{"formula": "Ga2SbAs", "sg": "I-42d", "case": "O on As's site, in the growth that favours it most", "xc": "r²SCAN+rVV10 with HSE06 band edges", "formation energy with Fermi level at valence band top (charge +1) [eV]": 2.06, "formation energy with Fermi level at valence band top (charge 0) [eV]": 2.52, "formation energy with Fermi level at valence band top (charge -1) [eV]": 2.71, "formation energy with Fermi level at valence band top (charge -2) [eV]": 4.08, "formation energy with Fermi level at valence band top (charge -3) [eV]": 5.58}
{"formula": "NaCl-type barium selenide", "case": "point defect Li_i, in the growth limit that most favours this defect", "xc": "r²SCAN+rVV10 with HSE06 band edges", "formation energy with Fermi level at valence band top (charge +1) [eV]": -1.98, "formation energy with Fermi level at valence band top (charge 0) [eV]": 0.79}
{"formula": "Ag2Ga2TeS3", "sg": "C2", "case": "Tm on Ag's site, in the growth that favours it most", "xc": "r²SCAN with HSE06 band edges", "remark": "further charges may be stable", "formation energy with Fermi level at valence band top (charge +2) [eV]": -0.25, "formation energy with Fermi level at valence band top (charge +1) [eV]": 1.41, "formation energy with Fermi level at valence band top (charge 0) [eV]": 2.65}
{"formula": "DyLi3Sb2", "sg": "P-3m1", "case": "point defect Zr_Dy, in the growth limit that most favours this defect", "xc": "r²SCAN with HSE06 band edges", "formation energy with Fermi level at valence band top (charge +1) [eV]": 0.60, "formation energy with Fermi level at valence band top (charge 0) [eV]": 0.60, "formation energy with Fermi level at valence band top (charge -1) [eV]": 1.06}